{"compound": "ZB AsGa", "system": "substitutional rhodium on the gallium site, ground-state structure at each charge state q", "method": "DD-r2SCAN", "lowest principal value of the elastic dipole (positive if it expands the crystal) (charge +1, Fermi level at the valence band top) [eV]": -3.7, "middle principal value of the elastic dipole (positive if it expands the crystal) (charge +1, Fermi level at the valence band top) [eV]": -2.9, "highest principal value of the elastic dipole (positive if it expands the crystal) (charge +1, Fermi level at the valence band top) [eV]": 3.3}
{"compound": "amorphous In-Ga-Zn oxide (In:Ga:Zn = 2:1:2)", "system": "O atom (neighbours Zn at 1.95 Å (which has 5 O), In at 2.04 Å (5 O), In at 2.10 Å (4 O); 2.86 Å from the defect) at an O vacancy holding one H (charge 0; as H on metal; the missing O was bonded to 2 In and 1 Zn; nearest metals Zn at 1.8 Å, In at 2.2 Å, In at 2.3 Å, Zn at 2.9 Å and Ga at 3.5 Å)", "method": "HSE06 on r2SCAN geometries", "remark": "a learned potential made the glass; it may ionize in a larger cell; this form is never the stable one in HSE06", "net s spin on the atom (in its PAW sphere) [electrons]": 0.008, "net p spin on the atom (in its PAW sphere) [electrons]": 0.077}
{"compound": "wurtzite AlN", "system": "magnesium–silicon defect pair (Mg(Al)–Si(Al)), charge +1, C1 symmetry, atom: the defect's Si, with 4 N as neighbours", "method": "RPBE at r2SCAN's lattice", "single-atom (Einstein) wavenumber (stiffest axis, with all other atoms held) [cm-1]": 578}
{"compound": "Q³ α-cristobalite SiO2(101) surface (4.9 SiOH nm⁻²)", "system": "band of the O-H stretch of hydrogen-bonded OH bonded to Si (one mode per cell) at the reacting site before the step O-HfCl3* + NH3 → O-HfCl2(NH2)* + HCl (earlier: HfCl4 binds at O-H and loses Cl as HCl), in-plane cell area of 1.6 nm²", "method": "r2SCAN+rVV10", "remark": "such values missed their lab check in r2SCAN+rVV10", "harmonic wavenumber [cm-1]": 3634, "harmonic wavenumber with D in place of H [cm-1]": 2647}
{"compound": "HfO2 (polar orthorhombic, No. 29) doped with Ca and Ta on 6.25% and 12.5% of the cation sites respectively", "system": "cell and ions relaxed to zero stress, single Hf26Ta4Ca2O64 SQS cell", "method": "HSE06", "remark": "not checked against measurements", "mean optical permittivity": 4.46}
{"compound": "interstitial H near the a-HfO2/a-Al2O3 interface", "system": "amorphous Al2O3 layer, 1.1 Å away from interface 1, bonded to 1 oxygen when the charge is +1, and to 1 aluminum and 1 hafnium when it is -1", "method": "TASK", "remark": "one site in one model; its depth differs with its charge; the same calculation in HSE06 missed its lab check", "effective correlation energy U (charge 0) [eV]": -3.42}
{"compound": "CH3CH2I adsorbed on the (111) face of rhodium after preadsorption of 1.9 C5H4CH3 groups per nm²", "system": "in-plane cell area 1.57 nm²", "method": "RPBE//rev-vdW-DF2", "remark": "the same calculation in rev-vdW-DF2 missed its lab check on clean surfaces; the clean surface's cell may differ in width", "change in adsorption energy from the clean surface (positive if weaker) [eV]": 0.45}
{"compound": "hexagonal tantalum nitride TaN", "space_group": "P-62m, no. 189", "system": "substitutional platinum on the nitrogen site, rich limits from the elemental reference phases or the onset of spontaneous vacancy formation, neglecting secondary compound phases", "method": "PBEsol on r2SCAN geometries", "remark": "not checked against measurements; may not be converged with the cell's size", "solution energy (Ta-rich, Pt from bulk Pt) [eV]": 5.11, "solution energy (N-rich, Pt from bulk Pt) [eV]": 7.80}
{"compound": "rutile GeO2", "space_group": "P4_2/mnm, no. 136", "system": "substitutional cadmium on the germanium site, charge -1, spin 1/2, about D2h symmetry, nucleus: O with 3 Ge at 1.87 to 1.90 Å, 4.46 Å from the atom with the most spin, mean of 8 alike", "method": "PBEsol on HSE06 geometries", "isotropic ¹⁷O hyperfine coupling a [MHz]": -1.66, "axial ¹⁷O hyperfine coupling b (A∥ = a + 2b) [MHz]": -2.98, "quadrupole coupling eQVzz/h of ¹⁷O [MHz]": 7.65, "net spin on the atom (in its Voronoi cell) [electrons]": 0.017}
{"compound": "pristine monoclinic ZrO2(-111)", "system": "O atom (bonded to H and O, and to Zr of the surface; donating an H bond to O) of intact adsorbed H2O2, surface coverage 0.75 nm⁻²", "method": "PBEsol ΔSCF on r2SCAN+rVV10 geometries", "remark": "its lab check passed, but had no case like this; at best metastable, as a reacted form is lower; less sure, as electrons probably drifted into a level that the hole pulls down", "core-level O 1s binding energy (from the vacuum level of the adsorbate-free surface, calibrated to one measured line) [eV]": 538.56, "core-level O 1s binding-energy shift (relative to the substrate's own line) [eV]": 3.22}
{"compound": "amorphous InZnO_x (In/Zn = 1/3)", "system": "Zn atom (bonded to 4 O; 3.10 Å from the defect) at interstitial H (charge -1; as H on metal; nearest metals Zn at 1.6 Å, In at 1.9 Å, Zn at 2.7 Å, Zn at 3.0 Å and Zn at 3.1 Å)", "method": "r2SCAN", "remark": "not checked against measurements; a learned potential made the glass; usually not the lowest form at this charge; without the cell's charged background, about 0.2 eV higher per unit of positive charge; with the core hole its sign may differ", "initial-state Zn 1s binding-energy shift (relative to its element's mean in the defect-free film) [eV]": -0.13, "initial-state Zn 1s binding-energy shift (relative to the same atom without the defect) [eV]": -0.14}
{"compound": "CH4 adsorbed on Si(111), with one OH on each top Si atom", "system": "coverage 0.87 per nm², intact", "method": "RPBE-D3//r2SCAN+rVV10", "remark": "not checked against measurements; an idealized termination", "adsorption energy (negative if bound) [eV]": -0.14}
{"compound": "WF6 adsorbed on bare Nb(110)", "system": "coverage 0.81 per nm², intact", "method": "r2SCAN+rVV10", "remark": "partly dissociated, with a bond stretched by over 18%; at best metastable, as a reacted form is lower in r2SCAN+rVV10", "shortest bond from adsorbate W to surface Nb [Å]": 2.78, "shortest bond from adsorbate F to surface Nb [Å]": 2.12, "largest change in W-F bond length on adsorption [Å]": 0.429}
{"compound": "Ba-doped polar orthorhombic ZrO2 (Pca2₁) with Ba on 6.25% of cation sites and charge-compensating vacancies on 3.12% of O sites", "system": "in-plane cell vectors of the polar phase's (111) plane scaled by 0% biaxial strain, own orientation of lowest energy, one special quasi-random Zr30Ba2O62 cell", "method": "PBEsol", "remark": "not checked against measurements", "energy relative to the polar Pca21 film [meV per formula unit]": 0.0}
{"compound": "clean (-111) surface of monoclinic HfO2", "system": "one impact of a neutral 50 eV Ar atom, 30° from the surface normal, b = 0.55 Å from Hf (1.2 Å below top) and b = 1.68 Å from O (0.6 Å below top), T_slab = 0 K, depth below the uppermost host atom, negative above", "method": "r2SCAN molecular dynamics", "remark": "one trajectory, not a mean", "depth of the projectile (at 24.9 fs) [Å]": -0.05, "depth of the projectile (at 31.4 fs) [Å]": -0.46, "depth of the projectile (at 37.6 fs) [Å]": -0.98, "depth of the projectile (at 43.7 fs) [Å]": -1.51, "depth of the projectile (at 55.8 fs) [Å]": -2.59, "depth of the projectile (at 61.8 fs) [Å]": -3.13}
{"compound": "gaseous Ru(NH2)2", "system": "name: diamidoruthenium", "method": "G0W0@ωB97X-D3(BJ)//ωB97X-D3(BJ)", "remark": "not checked against measurements; a ground state's spin is unsure", "binding energy of occupied level 1 (counted from the highest, with levels of like energy grouped) [eV]": 7.3, "binding energy of occupied level 2 (counted from the highest, with levels of like energy grouped) [eV]": 7.5, "binding energy of occupied level 3 (counted from the highest, with levels of like energy grouped) [eV]": 7.7, "binding energy of occupied level 4 (counted from the highest, with levels of like energy grouped) [eV]": 8.3, "binding energy of occupied level 5 (counted from the highest, with levels of like energy grouped) [eV]": 8.4, "binding energy of occupied level 6 (counted from the highest, with levels of like energy grouped) [eV]": 8.6}
{"compound": "amorphous phase of In-Ga-Zn-O with 2:3:1 cation stoichiometry", "system": "Ga atom (neighbours O at 1.82, 1.82, 1.84 and 1.93 Å; nearest metal Ga at 3.27 Å; 2.44 Å from the defect) at interstitial H (charge +1; as a hydroxyl; nearest metals Ga at 2.4 Å, Ga at 2.7 Å, Ga at 2.7 Å, Ga at 3.4 Å and In at 3.5 Å)", "method": "HSE06 on r2SCAN geometries", "remark": "such values missed their lab check; a learned potential made the glass", "quadrupole coupling C_Q of ⁷¹Ga [MHz]": 16.9, "field-gradient asymmetry η": 0.45}
{"compound": "substitutional Si on the C site near the SiO2/4H-SiC(1-100) interface", "system": "4H-SiC side of interface 1, depth 5.6 Å, site with 4 Si neighbors", "method": "r2SCAN", "remark": "one site in one model; the same calculation in HSE06 missed its lab check", "transition level above valence band of 4H-SiC (+1/0) [eV]": 0.17}
{"compound": "Pt impurity at the Σ5 (310)[001] symmetric tilt grain boundary in face-centered cubic Cu", "system": "solute on the Cu site 2.7 Å away from the interface plane, boundary area of 0.81 nm² per solute atom", "method": "r2SCAN", "remark": "this method missed its lab check", "segregation energy from a substitutional site in bulk Cu (negative if bound) [eV]": 0.05}
{"compound": "La2Si2O7 in the amorphous state", "system": "reaction Si-O + H2 → Si-H + H-O of one molecule with one Si-O bond, one site selected for a low-lying product, d(Si–O) = 1.64 Å, attacked Si with 4 O neighbors, leaving O with 1 Si and 2 La, ∠ at O = 96° and 108° from this bond", "method": "r2SCAN on r2SCAN+rVV10 geometries", "remark": "not checked against measurements; a learned potential made the glass; other bonds change too; the search is unsure in glasses with a metal", "energy of the molecule beside the bond before it reacts (relative to the free gas and the empty glass) [eV]": 0.31}
{"compound": "cubic gallium aluminum arsenide Ga7AlAs8", "space_group": "F-43m, no. 216", "system": "substitutional iron on the aluminum site, ordered alloy", "method": "HSE06", "remark": "this method missed its lab check on levels", "zero phonon line (electron capture at charge 0) [eV]": 1.08, "relaxation energy (electron capture at charge 0) [eV]": 0.08, "emission peak if radiative (electron capture at charge 0) [eV]": 1.01, "emission width at 300 K (electron capture at charge 0) [eV]": 0.15}
{"compound": "the reaction Ru(CO)2* → Ru(CO)* + CO* on Al/Ru-terminated RuAl(110)", "method": "RPBE//rev-vdW-DF2", "remark": "this method puts whole depositions too far uphill", "reaction energy (each species adsorbed separately) [eV]": 0.12}
{"compound": "breakup of surface-bound ScBr2 into an adsorbed ScBr fragment and one bromine adatom on the scandium/silicon-terminated (010) face of ScSi (c the shortest axis, b the longest)", "method": "harmonic transition-state theory on RPBE//rev-vdW-DF2", "log10 of the forward rate constant in s⁻¹ (200 °C)": 0.3, "log10 of the forward rate constant in s⁻¹ (300 °C)": 2.5, "log10 of the forward rate constant in s⁻¹ (400 °C)": 4.0, "log10 of the backward rate constant in s⁻¹ (300 °C, per site at unit coverages)": 8.3}
{"compound": "aqueous cleavage of the Si-O bond of SiF-O at a corner of the cage Si4O6, whose other corners bear H (a cluster model of SiO2) by water (helped by H3PO4)", "system": "microsolvated by 3 extra waters, 1 mol/L etchant, associative route", "method": "ωB97M-V/SMD//B3LYP-D4", "remark": "this method missed its lab check", "gas-phase electronic part of the Gibbs energy barrier at 25 °C [kJ/mol]": -11.8, "continuum solvation part of the Gibbs energy barrier at 25 °C [kJ/mol]": -7.2, "zero-point part of the Gibbs energy barrier at 25 °C [kJ/mol]": -0.9, "thermal enthalpy part of the Gibbs energy barrier at 25 °C [kJ/mol]": -2.2, "entropic (-TΔS) part of the Gibbs energy barrier at 25 °C [kJ/mol]": 62.6}
{"compound": "nitrogen on the oxygen site with added hydrogen near the interface of a-Al2O3 on a-InGaZnO4", "system": "depth in a-InGaZnO4 = 2.7 Å, relative to interface 2", "method": "HISS", "remark": "one site in one model; a nearby site is lower; a lower state of another sort isn't counted; includes a wider rearrangement of the stack; an unsure charge correction; the passivant doesn't stay bonded at the defect; its depth differs with its charge; not checked against measurements", "binding energy (positive if bound) relative to a free H atom (charge +3 before and after) [eV]": 4.47}
{"compound": "bare Ru(0001)", "system": "band of the rock of CH3 bonded to three Ru (2 modes per cell) at the reacting site before the step Me* → CH2* + H* (earlier: Me is adsorbed alone), 1.0 nm² cell", "method": "PBEsol", "remark": "not checked against measurements", "infrared intensity (per cell, field normal to the surface) [km/mol]": 0.0}
{"compound": "orthorhombic titanium silicide TiSi", "space_group": "Pnma, no. 62", "system": "isolated [010] wire in vacuum, 1.02 nm in diameter,, 20 atoms/cell, cell formula Ti10Si10, 300 K, I ∥ wire axis", "method": "r2SCAN", "remark": "not checked against measurements; magnetic here, unlike the bulk, perhaps spuriously; another spin state competes", "ballistic conductance (Fermi level shifted by -0.2 eV) [G₀]": 4.02, "ballistic conductance (Fermi level shifted by -0.1 eV) [G₀]": 2.58, "ballistic conductance (Fermi level shifted by +0.1 eV) [G₀]": 2.95, "ballistic conductance (Fermi level shifted by +0.2 eV) [G₀]": 2.59}
{"compound": "amorphous phase of In-Ga-Zn-O with 1:2:1 cation stoichiometry", "system": "Ga atom (bonded to 4 O; 3.32 Å from the defect) at interstitial H (charge +1; as a hydroxyl; nearest metals Ga at 2.4 Å, Zn at 2.6 Å, Ga at 2.7 Å, Ga at 3.3 Å and In at 3.4 Å)", "method": "HSE06 on r2SCAN geometries", "remark": "such values missed their lab check; a learned potential made the glass; the sign means little, as η is near 1", "quadrupole coupling C_Q of ⁷¹Ga [MHz]": -12.0}
{"compound": "reaction MoO2(acac)2(g) + 6 SiH4(g) → Mo(s) + 10/3 CH3CCH(g) + 6 SiO(g) + 37/3 H2(g)", "system": "acac: acetylacetonate", "method": "CCSD(T) with measured sublimation enthalpies", "reaction enthalpy at 298 K [eV]": 11.42}
{"compound": "Si–Si acid hydrolysis of SiH(SiH3)F-SiH3 (silicon cluster model, aqueous, with H3O⁺)", "system": "microsolvated by 3 extra waters, 1 mol/L etchant, associative route", "method": "r2SCAN-D4/SMD//B3LYP-D4", "remark": "this method missed its lab check; probably too high, as the hydronium must stay beside the bond", "Gibbs energy barrier at 25 °C (largest rise from the reactants or any minimum reached first) [kJ/mol]": 150.2, "log10 of the Eyring rate per bond in s⁻¹ (25 °C, 1 mol/L of etchant)": -13.5}
{"compound": "cation-anion co-doped bulk Al0.67Sc0.33N in the graphite-like hexagonal phase (sheets held planar, Hf replacing 2.08% of cations and C replacing 2.08% of anions)", "system": "cell and ions relaxed to zero stress, single Al31Sc16HfCN47 SQS cell", "method": "r2SCAN+rVV10", "effective coordination number of Al": 4.5, "mean bond length of Al [Å]": 1.981, "effective coordination number of Sc": 4.8, "mean bond length of Sc [Å]": 2.112, "effective coordination number of Hf": 4.9, "mean bond length of Hf [Å]": 2.086}
{"compound": "amorphous phase of In-Ga-Zn-O with 5:1:3 cation stoichiometry", "system": "O atom (bonded to 4 In at 2.18 to 2.30 Å), defect-free, melt-quenched sample 5", "method": "LAK on r2SCAN geometries", "remark": "such values missed their lab check; a learned potential made the glass", "quadrupole coupling C_Q of ¹⁷O [MHz]": 1.45}